First-principles data

MgZnSiS4 (Imma) by PBEsol (remark: doubtful) → relative permittivity ε_r (electronic contribution, averaged over directions) 7.419, polarization-averaged long-wavelength refractive index 2.724